First-principles data

## quadruple perovskite LuCu₃Fe₄O₁₂
r²SCAN+U results
average electron effective mass: 13.00 m_e

## YZrCo₂ (P4/mmm, #123)
r2SCAN meta-GGA results
volume: 17.9 A^3/atom

## PuNi (Cmcm, #63)
r2SCAN meta-GGA results
Pu 6d electron count per atom (filled states): 2.5
E_F-referenced center of mass of the occupied Pu 6d partial DOS: -2.36 eV
Pu 5f electron count per atom (filled states): 5.3
E_F-referenced center of mass of the occupied Pu 5f partial DOS: -1.19 eV
Ni 3d electron count per atom (filled states): 8.8
E_F-referenced center of mass of the occupied Ni 3d partial DOS: -2.14 eV

## Y₃UO₇ (Cmcm, #63)
r²SCAN+U results
width of the fully spin-polarized energy window below the VBM: 0.91 eV
absolute difference between majority- and minority-spin CBM energies: 0.07 eV

## ZnGa₄As₄S (R3m, #160)
r2SCAN meta-GGA results
average partial charge on zinc by Bader partitioning: 0.85 e
average partial charge on gallium by Bader partitioning: 0.80 e
average partial charge on arsenic by Bader partitioning: -0.77 e
average partial charge on sulfur by Bader partitioning: -0.96 e

## PaPu₂F₁₁ (Ibam, #72)
r²SCAN+U results
convex hull distance ΔE_hull: 83 meV per atom
D_calc: 6.10 g cm⁻³

## LiInNb₃Cl₉ (P1̄, #2)
r2SCAN meta-GGA results
average electron effective mass: 13.00 m_e

## Cs₂RbPuF₆ (Fm3̄m, #225)
r²SCAN+U results
size of the Rb NMR quadrupolar coupling C_Q: 0.936 MHz
highest NQR transition frequency for Rb: 0.468 MHz
electric field gradient (EFG) V_zz at fluorine nuclei: -1.09 ×10²¹ V/m²
F-site field-gradient asymmetry parameter: 0.00

## ScMg₄Ag (P4/mmm, #123)
r2SCAN meta-GGA results
shear modulus: 27.4 GPa
Young's modulus E: 69.4 GPa
ν: 0.27
D_calc: 3.26 g cm⁻³
bulk modulus under hydrostatic loading: 49.2 GPa
A_U: 3.2

## La2MgPt4Sn3 (P-4m2), 119Sn Mössbauer spectrum
r2SCAN meta-GGA results
mean IS (vs. CaSnO₃ or SnO₂): 1.54 mm/s

## Rh₄Zn₃Si (I4/mmm, #139)
r2SCAN meta-GGA results
reflectivity for light of wavelength 450 nm: 50 %
reflectivity for light of wavelength 550 nm: 50 %
reflectivity for light of wavelength 633 nm: 48 %
reflectivity for light of wavelength 650 nm: 49 %

## C2H3CuN4S (P21/c)
r²SCAN+rVV10 results
elastic stiffness C11: 25.9 GPa
elastic stiffness C12: 19.2 GPa
elastic stiffness C13: 17.4 GPa
elastic stiffness C22: 75.3 GPa
elastic stiffness C23: 19.1 GPa
elastic stiffness C33: 89.9 GPa